Computed values

[r2SCAN meta-GGA] intermetallic Sc₃RhGa₅ (#38): Ga 4p electron count per atom (filled states) = 2.4, mean energy of the filled gallium 4p states measured from the Fermi level = -3.13 eV
[r2SCAN+U] K2LiMn(CO3)(PO4) (P21/m): P 3p electron count per atom (filled states) = 1.1, occupied P 3p band centre relative to the VBM = -5.47 eV, O 2p electron count per atom (filled states) = 5.0, occupied O 2p band centre relative to the VBM = -3.60 eV
[r2SCAN+rVV10] KInZrBr6 (P-31c): Br 4p electron count per atom (filled states) = 5.4, occupied Br 4p band centre relative to the VBM = -2.36 eV
[r2SCAN meta-GGA] intermetallic CaNi₃ZnAl (#10): Ni 3d electron count per atom (filled states) = 9.0, mean energy of the filled nickel 3d states measured from the Fermi level = -1.79 eV, Zn 3d electron count per atom (filled states) = 10, mean energy of the filled zinc 3d states measured from the Fermi level = -7.50 eV, Al 3p electron count per atom (filled states) = 2.8, mean energy of the filled aluminum 3p states measured from the Fermi level = -3.48 eV
[r2SCAN meta-GGA] intermetallic YAlSn (#63): Sn 5p electron count per atom (filled states) = 2.9, mean energy of the filled tin 5p states measured from the Fermi level = -2.81 eV
[r2SCAN meta-GGA] intermetallic NbPtCuZn (#216): Zn 3d electron count per atom (filled states) = 10, mean energy of the filled zinc 3d states measured from the Fermi level = -7.32 eV
[r2SCAN+rVV10] C₄H₄Cl₆Ga₂N₂ (#14): N 2p electron count per atom (filled states) = 3.5, occupied N 2p band centre relative to the VBM = -5.19 eV, H 1s electron count per atom (filled states) = 0.7, occupied H 1s band centre relative to the VBM = -5.77 eV, Cl 3p electron count per atom (filled states) = 5.4, occupied Cl 3p band centre relative to the VBM = -1.04 eV
[r2SCAN meta-GGA] NbBa₂OS₃ (#71): S 3p electron count per atom (filled states) = 5.0, mean energy of the filled sulfur 3p states measured from the Fermi level = -3.03 eV
[r2SCAN meta-GGA] Hf2FePt9 (P4/mmm): Hf 5d electron count per atom (filled states) = 2.9, mean energy of the filled hafnium 5d states measured from the Fermi level = -4.00 eV, Fe 3d electron count per atom (filled states) = 6.3, mean energy of the filled iron 3d states measured from the Fermi level = -4.44 eV, Pt 5d electron count per atom (filled states) = 9.0, mean energy of the filled platinum 5d states measured from the Fermi level = -3.71 eV
[r2SCAN+rVV10] PdTl₂I₂Br₄ (#12): Tl 6s electron count per atom (filled states) = 2.0, occupied Tl 6s band centre relative to the VBM = -3.74 eV, Tl 6p electron count per atom (filled states) = 0.8, Pd 4d electron count per atom (filled states) = 8.7, occupied Pd 4d band centre relative to the VBM = -3.58 eV, I 5p electron count per atom (filled states) = 5.1
[r2SCAN meta-GGA] HfLaSbO₆ (#163): La 5d electron count per atom (filled states) = 1.0, occupied La 5d band centre relative to the VBM = -2.27 eV, La 4f electron count per atom (filled states) = 0.2, occupied La 4f band centre relative to the VBM = -1.23 eV, Hf 5d electron count per atom (filled states) = 1.6, occupied Hf 5d band centre relative to the VBM = -2.64 eV
[r2SCAN meta-GGA] TiReSi (P-62m): Ti 3d electron count per atom (filled states) = 2.9, mean energy of the filled titanium 3d states measured from the Fermi level = -2.21 eV, Re 5d electron count per atom (filled states) = 6.2, mean energy of the filled rhenium 5d states measured from the Fermi level = -2.64 eV, Si 3p electron count per atom (filled states) = 3.0, mean energy of the filled silicon 3p states measured from the Fermi level = -3.96 eV
[r2SCAN+rVV10] beta-Bi₅O₇I: Bi 6s electron count per atom (filled states) = 1.7, occupied Bi 6s band centre relative to the VBM = -8.17 eV, Bi 6p electron count per atom (filled states) = 1.5, occupied Bi 6p band centre relative to the VBM = -3.27 eV, O 2p electron count per atom (filled states) = 5.0, occupied O 2p band centre relative to the VBM = -2.37 eV
[r2SCAN+rVV10] CrUS₄ (chromium uranium sulfide) (#10): Cr 3d electron count per atom (filled states) = 4.7, occupied Cr 3d band centre relative to the VBM = -2.11 eV, U 6d electron count per atom (filled states) = 2.6, U 5f electron count per atom (filled states) = 2.8, occupied U 5f band centre relative to the VBM = -0.92 eV, S 3p electron count per atom (filled states) = 4.4
[r2SCAN+U] BiMnO₄ (bismuth manganese oxide) (#88): O 2p electron count per atom (filled states) = 4.9, occupied O 2p band centre relative to the VBM = -3.39 eV
[r2SCAN+rVV10] C₁₄H₂₃NO₂ (#2): N 2p electron count per atom (filled states) = 3.5, occupied N 2p band centre relative to the VBM = -4.66 eV
[r2SCAN meta-GGA] intermetallic ScRh₃Al₂ (#123): Sc 3d electron count per atom (filled states) = 1.8, mean energy of the filled scandium 3d states measured from the Fermi level = -3.01 eV, Rh 4d electron count per atom (filled states) = 8.5, mean energy of the filled rhodium 4d states measured from the Fermi level = -3.28 eV, Al 3p electron count per atom (filled states) = 2.1, mean energy of the filled aluminum 3p states measured from the Fermi level = -4.41 eV
[r2SCAN meta-GGA] La₂Ni₃PtGe₄ (lanthanum nickel platinum germanide) (#115): Pt 5d electron count per atom (filled states) = 8.9, mean energy of the filled platinum 5d states measured from the Fermi level = -3.89 eV, Ge 4s electron count per atom (filled states) = 1.4, mean energy of the filled germanium 4s states measured from the Fermi level = -8.95 eV, Ge 4p electron count per atom (filled states) = 3.0, mean energy of the filled germanium 4p states measured from the Fermi level = -3.33 eV
[r2SCAN meta-GGA] intermetallic Ca₆Cu₂Sn₇ (#12): Cu 3d electron count per atom (filled states) = 9.8, mean energy of the filled copper 3d states measured from the Fermi level = -3.15 eV, Sn 5s electron count per atom (filled states) = 1.6, mean energy of the filled tin 5s states measured from the Fermi level = -7.23 eV, Sn 5p electron count per atom (filled states) = 3.5, mean energy of the filled tin 5p states measured from the Fermi level = -2.15 eV
[r2SCAN meta-GGA] Ba₂Mg₄GaGe₃ (barium magnesium gallium germanide) (#115): Ba 5p electron count per atom (filled states) = 6.0, mean energy of the filled barium 5p states measured from the Fermi level = -13.45 eV, Ga 4s electron count per atom (filled states) = 1.6, mean energy of the filled gallium 4s states measured from the Fermi level = -5.57 eV, Ga 4p electron count per atom (filled states) = 2.8, mean energy of the filled gallium 4p states measured from the Fermi level = -1.70 eV
[r2SCAN+rVV10] C₆H₂₄I₂N₄O₂ (#14): N 2p electron count per atom (filled states) = 3.8, occupied N 2p band centre relative to the VBM = -6.49 eV, I 5p electron count per atom (filled states) = 5.7, occupied I 5p band centre relative to the VBM = -0.67 eV
[r2SCAN meta-GGA] Nb2GaC MAX phase (P63/mmc): Nb 4d electron count per atom (filled states) = 4.1, mean energy of the filled niobium 4d states measured from the Fermi level = -3.27 eV, Ga 4s electron count per atom (filled states) = 1.1, mean energy of the filled gallium 4s states measured from the Fermi level = -6.49 eV, Ga 4p electron count per atom (filled states) = 2.1, mean energy of the filled gallium 4p states measured from the Fermi level = -2.98 eV
[r2SCAN meta-GGA] La₇Y₅Nb₄O₂₈ (lanthanum yttrium niobium oxide) (#6): Nb 4d electron count per atom (filled states) = 2.5, occupied Nb 4d band centre relative to the VBM = -3.56 eV, O 2p electron count per atom (filled states) = 4.8, occupied O 2p band centre relative to the VBM = -1.79 eV
[r2SCAN meta-GGA] Ca₂Pd₄AuSb₃ (calcium palladium gold antimonide) (#115): Sb 5p electron count per atom (filled states) = 3.8, mean energy of the filled antimony 5p states measured from the Fermi level = -3.41 eV